HSE predicts that A15 V3Ge (space group Pm-3n, No. 223) has a heat of formation of -0.44 eV per atom. As measured, it has a formation enthalpy of -141.2 kJ/mol (cubic, 298 K).
r²SCAN gives Ti6LiAs2 (space group P-62m, No. 189) a heat of formation of -0.47 eV per atom.